Crystal & System & Method & Remark & Result \\
\hline
boron–zinc neutral-atom pair in isolation & b = 0 trajectory on the lowest electronic state found, as a function of relative translational energy & scalar-relativistic ωB97M-V & not checked against measurements & closest-approach distance at 1 eV 1.689 Å; closest-approach distance at 3 eV 1.506 Å; closest-approach distance at 10 eV 1.229 Å; closest-approach distance at 30 eV 0.965 Å; closest-approach distance at 100 eV 0.706 Å; closest-approach distance at 300 eV 0.517 Å \\
an isolated pair of neutral O and Ba atoms & lowest electronic state found, head-on collision, by centre-of-mass energy & scalar-relativistic LDA & not checked against measurements & closest-approach distance at 1000 eV 0.4755 Å; closest-approach distance at 3000 eV 0.3112 Å \\
an isolated pair of neutral Ne and Sn atoms & lowest electronic state found, head-on collision, by centre-of-mass energy & scalar-relativistic MP2 & not checked against measurements & closest-approach distance at 1000 eV 0.4982 Å; closest-approach distance at 3000 eV 0.3284 Å \\
neon–barium neutral-atom pair in isolation & b = 0 trajectory on the lowest electronic state found, as a function of relative translational energy & scalar-relativistic PBE0 & not checked against measurements & closest-approach distance at 1 eV 2.224 Å; closest-approach distance at 3 eV 1.927 Å; closest-approach distance at 10 eV 1.602 Å; closest-approach distance at 30 eV 1.289 Å; closest-approach distance at 100 eV 0.983 Å; closest-approach distance at 300 eV 0.751 Å \\
gold–bismuth neutral-atom pair in isolation & b = 0 trajectory on the lowest electronic state found, as a function of relative translational energy & scalar-relativistic ωB97M-V & not checked against measurements & closest-approach distance at 300 eV 1.071 Å; closest-approach distance at 1000 eV 0.812 Å; closest-approach distance at 3000 eV 0.608 Å \\
hafnium–tantalum neutral-atom pair in isolation & b = 0 trajectory on the lowest electronic state found, as a function of relative translational energy & scalar-relativistic ωB97M-V & not checked against measurements; lacks spin-orbit coupling, which matters here & closest-approach distance at 1 eV 1.877 Å; closest-approach distance at 3 eV 1.788 Å; closest-approach distance at 10 eV 1.627 Å; closest-approach distance at 30 eV 1.430 Å; closest-approach distance at 100 eV 1.189 Å \\
an isolated pair of neutral Mo atoms & lowest electronic state found, head-on collision, by centre-of-mass energy & scalar-relativistic Hartree-Fock & not checked against measurements & closest-approach distance at 3 eV 1.966 Å; closest-approach distance at 10 eV 1.604 Å; closest-approach distance at 30 eV 1.362 Å; closest-approach distance at 100 eV 1.120 Å; closest-approach distance at 300 eV 0.906 Å; closest-approach distance at 1000 eV 0.672 Å \\
sodium–rubidium neutral-atom pair in isolation & b = 0 trajectory on the lowest electronic state found, as a function of relative translational energy & scalar-relativistic CCSD(T) & not checked against measurements & closest-approach distance at 1 eV 2.268 Å; closest-approach distance at 3 eV 1.950 Å; closest-approach distance at 10 eV 1.600 Å; closest-approach distance at 30 eV 1.287 Å; closest-approach distance at 100 eV 0.942 Å; closest-approach distance at 300 eV 0.698 Å \\
neon–chlorine neutral-atom pair in isolation & b = 0 trajectory on the lowest electronic state found, as a function of relative translational energy & scalar-relativistic MP2 & not checked against measurements & closest-approach distance at 1 eV 1.995 Å; closest-approach distance at 3 eV 1.709 Å; closest-approach distance at 10 eV 1.373 Å; closest-approach distance at 30 eV 1.053 Å; closest-approach distance at 100 eV 0.784 Å; closest-approach distance at 300 eV 0.582 Å \\
copper–lutetium neutral-atom pair in isolation & b = 0 trajectory on the lowest electronic state found, as a function of relative translational energy & scalar-relativistic MP2 & not checked against measurements; less sure, as one determinant describes the pair poorly & closest-approach distance at 30 eV 1.309 Å; closest-approach distance at 100 eV 1.064 Å; closest-approach distance at 300 eV 0.850 Å \\
an isolated pair of neutral Sc and I atoms & lowest electronic state found, head-on collision, by centre-of-mass energy & scalar-relativistic CCSD(T) & not checked against measurements & closest-approach distance at 1000 eV 0.611 Å \\
an isolated pair of neutral K and Hg atoms & lowest electronic state found, head-on collision, by centre-of-mass energy & scalar-relativistic CCSD(T) & not checked against measurements & closest-approach distance at 1000 eV 0.633 Å; closest-approach distance at 3000 eV 0.4445 Å \\
lithium–zinc neutral-atom pair in isolation & b = 0 trajectory on the lowest electronic state found, as a function of relative translational energy & scalar-relativistic MP2 & not checked against measurements & closest-approach distance at 1 eV 1.975 Å; closest-approach distance at 3 eV 1.604 Å; closest-approach distance at 10 eV 1.196 Å; closest-approach distance at 30 eV 0.890 Å; closest-approach distance at 100 eV 0.637 Å; closest-approach distance at 300 eV 0.4331 Å \\
an isolated pair of neutral Xe and Lu atoms & lowest electronic state found, head-on collision, by centre-of-mass energy & scalar-relativistic ωB97M-V & not checked against measurements & closest-approach distance at 1 eV 2.683 Å; closest-approach distance at 3 eV 2.339 Å; closest-approach distance at 10 eV 1.968 Å; closest-approach distance at 30 eV 1.634 Å; closest-approach distance at 100 eV 1.287 Å; closest-approach distance at 300 eV 1.002 Å \\
an isolated pair of neutral Be and Rb atoms & lowest electronic state found, head-on collision, by centre-of-mass energy & scalar-relativistic CCSD(T) & not checked against measurements & closest-approach distance at 1 eV 2.484 Å; closest-approach distance at 3 eV 1.975 Å; closest-approach distance at 10 eV 1.441 Å; closest-approach distance at 30 eV 1.107 Å; closest-approach distance at 100 eV 0.787 Å; closest-approach distance at 300 eV 0.539 Å \\
potassium–manganese neutral-atom pair in isolation & b = 0 trajectory on the lowest electronic state found, as a function of relative translational energy & scalar-relativistic LDA & not checked against measurements & closest-approach distance at 1 eV 2.031 Å; closest-approach distance at 3 eV 1.738 Å; closest-approach distance at 10 eV 1.436 Å; closest-approach distance at 30 eV 1.189 Å; closest-approach distance at 100 eV 0.909 Å; closest-approach distance at 300 eV 0.694 Å \\
an isolated pair of neutral Ge and Rb atoms & lowest electronic state found, head-on collision, by centre-of-mass energy & scalar-relativistic PBE0 & not checked against measurements & closest-approach distance at 1000 eV 0.612 Å; closest-approach distance at 3000 eV 0.4265 Å \\
helium–osmium neutral-atom pair in isolation & b = 0 trajectory on the lowest electronic state found, as a function of relative translational energy & scalar-relativistic r²SCAN & not checked against measurements & closest-approach distance at 300 eV 0.4737 Å; closest-approach distance at 1000 eV 0.3002 Å; closest-approach distance at 3000 eV 0.1842 Å \\
argon–titanium neutral-atom pair in isolation & b = 0 trajectory on the lowest electronic state found, as a function of relative translational energy & scalar-relativistic ωB97M-V & not checked against measurements & closest-approach distance at 1000 eV 0.474 Å; closest-approach distance at 3000 eV 0.3104 Å \\
an isolated pair of neutral S and Fe atoms & lowest electronic state found, head-on collision, by centre-of-mass energy & scalar-relativistic PBE0 & not checked against measurements & closest-approach distance at 1000 eV 0.4675 Å; closest-approach distance at 3000 eV 0.3116 Å \\
xenon–hafnium neutral-atom pair in isolation & b = 0 trajectory on the lowest electronic state found, as a function of relative translational energy & scalar-relativistic PBE0 & not checked against measurements; lacks spin-orbit coupling, which matters here & closest-approach distance at 1 eV 2.580 Å; closest-approach distance at 3 eV 2.272 Å; closest-approach distance at 10 eV 1.936 Å; closest-approach distance at 30 eV 1.623 Å; closest-approach distance at 100 eV 1.289 Å \\
an isolated pair of neutral Fe and Co atoms & lowest electronic state found, head-on collision, by centre-of-mass energy & scalar-relativistic r²SCAN & not checked against measurements & closest-approach distance at 1000 eV 0.517 Å; closest-approach distance at 3000 eV 0.3647 Å \\
vanadium–arsenic neutral-atom pair in isolation & b = 0 trajectory on the lowest electronic state found, as a function of relative translational energy & scalar-relativistic Hartree-Fock & not checked against measurements & closest-approach distance at 3 eV 1.879 Å; closest-approach distance at 10 eV 1.594 Å; closest-approach distance at 30 eV 1.309 Å; closest-approach distance at 100 eV 1.028 Å; closest-approach distance at 300 eV 0.777 Å; closest-approach distance at 1000 eV 0.538 Å \\
selenium–lanthanum neutral-atom pair in isolation & b = 0 trajectory on the lowest electronic state found, as a function of relative translational energy & scalar-relativistic r²SCAN & not checked against measurements & closest-approach distance at 300 eV 0.932 Å; closest-approach distance at 1000 eV 0.682 Å; closest-approach distance at 3000 eV 0.4807 Å \\